Calculations on ZrN [P6_3/mmc] (input structure in space group P63/mmc) with DFT-PBE yield a density of states within about 0.2 eV of the Fermi energy of 0.271 states/eV per atom and a total energy with respect to the NaCl-type structure of 47.43 meV atom⁻¹.
Calculations on La3AlC [Pm-3m] with DFT-PBEsol yield a density of states within about 0.2 eV of the Fermi energy of 0.793 states/eV per atom.
Calculations on Cu2ZnSnO4 [P-3m1] (-2.4% (0001) biaxial strain, out-of-plane dimension fixed) with DFT-PBEsol (remark: doubtful) yield a density of states within about 0.2 eV of the Fermi energy of 0.431 states/eV per atom.
Calculations on Li2NF [P-6m2] (at 15 GPa) with DFT-PBEsol yield a density of states within about 0.2 eV of the Fermi energy of 0.093 states/eV per atom.
Calculations on hexagonal close-packed Pd with DFT-PBEsol yield a density of states within about 0.2 eV of the Fermi energy of 2.290 states/eV per atom and an average vF of 2.530 10⁵ m/s.
With rev-vdW-DF2, we obtain for SnGeSe4 [P-3m1] (remark: doubtful) a density of states within about 0.2 eV of the Fermi energy of 0.210 states/eV per atom.
With BLYP, we obtain for CoCu [P-6m2] a density of states within about 0.2 eV of the Fermi energy of 1.028 states/eV per atom, an average vF of 3.217 10⁵ m/s, a degree of spin polarisation around EF of -69.26 % and a largest atomic spin magnetic moment of 1.768 μ_B.
Calculations on Cu3Sn [P6_3/mmc] with PBE+rVV10L yield a density of states within about 0.2 eV of the Fermi energy of 0.263 states/eV per atom and an E − E(Pmmn) of -4.49 meV atom⁻¹.